Simulation summary

Compound & Symmetry & Theory & Remark & Distance from ruthenium to the closest atom in its first coordination shell [Å] & Longest Ru–neighbour distance in the first coordination sphere [Å] \\
\hline
Ru3IrO8 (ruthenium iridium oxide) & C2/m, #12 & DFT-r2SCAN & - & 1.938 & 1.995 \\
RuIr5 intermetallic & C2/m, #12 & DFT-r2SCAN & - & 2.705 & 2.717 \\
ordered RuGe0.5Si0.5 & P21, #4 & DFT-PBE & - & 2.409 & 2.985 \\
RuCo2NiSi8 (ruthenium cobalt nickel silicide) & Cm, #8 & DFT-r2SCAN & - & 2.400 & 2.431 \\
RuCo intermetallic & Pm, #6 & DFT-PBEsol & - & 2.512 & 2.620 \\
RuCoIr2Si8 (ruthenium cobalt iridium silicide) & P2/m, #10 & DFT-PBE & - & 2.414 & 2.503 \\
RuAgO3 (ruthenium silver oxide) & Fd-3m, #227 & DFT (LDA) & doubtful & 1.902 & 1.902 \\